Calculated properties

| crystal | space group | case | theory | remark | result |
|---|---|---|---|---|---|
| beta-silicon nitride | - | aluminum–hydrogen complex (Al_Si–H_i), net magnetization 0 μB (q = 0), 1 μB (q = -1), metastable geometry for q = 0 | r2SCAN | a lower electronic state was found; one charge is never the lowest (negative U); such values missed their lab check | reorganisation energy λ for q = 0, starting at the q = -1 equilibrium geometry 4.10 eV |
| W_Mo in Mo(110)/a-Al2O3/Mo(110) (O excess of 6.2 nm⁻²) | - | interface 1, first electrode layer from the oxide, 6 molybdenum and 3 oxygen neighbours, N = 8.9×10¹³ cm⁻² | r2SCAN | one site in one model; another form of the defect shifts it differently; only its sign was checked against measurements | shift of the metal/oxide barrier for electrons (positive toward higher effective work function) -0.01 eV |
| nitrogen substituting for oxygen together with added hydrogen near the amorphous HfO2/amorphous InGaZn4O7 interface | - | 0.5 Å into the a-InGaZn4O7 from interface 1 | HSE06 | one site in one model; the defect moves or rebonds away from this site; its depth differs with its charge; the passivant doesn't stay bonded at the defect; includes a wider rearrangement of the stack; not checked against measurements | binding energy of H relative to a free H atom (positive if bound), Fermi level at the VBM of amorphous InGaZn4O7 4.66 eV; detachment energy of hydrogen as a free atom when the Fermi level lies at midgap of amorphous InGaZn4O7 3.42 eV |
| [Ru(H2PO4)3(H2O)3](aq) | - | octahedral, doublet, ligand bound by 3 phosphoryl O, protonated at phosphoryl O ×6; ligand, in any protonation state: phosphate | B3LYP-D4/C-PCM with 12 explicit outer waters | - | mean length of the Ru–O bonds to the ligand's phosphoryl donors 2.036 angstrom; average ruthenium–water bond length 2.082 angstrom; total number of HBs donated to the outer solvating waters 6; nHB accepted from outer-shell waters 7 |
| rhenium | P63/mmc | suspended (10-11)-oriented film, 1.05 nm in thickness,, thickness 10 atomic layers, two Re-terminated surfaces, each cut 0.35 Å above the underlying layer, T = 300 K, I ∥ [11-2-3] | PBEsol on rescaled r²SCAN geometries | not checked against measurements | G_ball/W 8.95 G₀/nm; ballistic conductance per unit cross-sectional area 0.661 ×10¹⁵ S/m²; ballistic conductance per unit area relative to bulk 0.464; σ/σ_bulk in the constant relaxation time approximation with τ = τ_bulk 0.203 |
| clean Pd(111) surface | - | surface Pd atom (bonded to H and 9 Pd; level with the adsorbate-free surface's top heavy atom; one of 4 alike) beside reacted H2 (split into 2 × H (on Pd)), adsorbate coverage of 0.95 per nm² | r²SCAN+rVV10 | other products may be lower | r(Pd-H) 1.79 angstrom; minimum Pd–Pd bond length 2.72 angstrom; Pd-Pd bond length (max) 2.81 angstrom |
| uncovered, distorted (100) face of TaN in its cubic phase | - | surface Ta atom (bonded to 5 N, and to Cl of the adsorbate; 0.6 Å below the adsorbate-free surface's top heavy atom; one of 4 alike) beside reacted SnCl4 (split into Cl2Sn (on Ta) and 2 × Cl (on Ta)), adsorbate coverage of 0.65 per nm² | r²SCAN on r²SCAN+rVV10 geometries | the thin slab distorts; the surface is metastable, as it has a lower form; other products may be lower | Bader charge on Ta in the ground state 1.98 e; Ta Bader charge (core-hole state, incl. hole charge) 1.47 e; peak-to-peak variation of the initial-state tantalum 4f7/2 shift among like atoms 0.14 eV |
| a-SnO2 | - | reaction Sn-O + NH3 → Sn-NH2 + H-O of one molecule with one Sn-O bond, single site chosen for a low-energy product: bond length 2.04 Å, Sn under attack with 6 O neighbors, departing O with 2 Sn neighbors and a bond angle of 141° | transition-state theory on r²SCAN+rVV10 | not checked against measurements; a learned potential made the glass; other bonds change too; rough, as the saddle's unstable mode wasn't resolved; no tunnelling or back reaction | log10 of the frequency factor in s⁻¹ at 25 °C, zero-point term included 13.3; log10 of the frequency factor in s⁻¹ at 400 °C, zero-point term included 13.1; log10 of the frequency factor in s⁻¹ at 900 °C, zero-point term included 13.1 |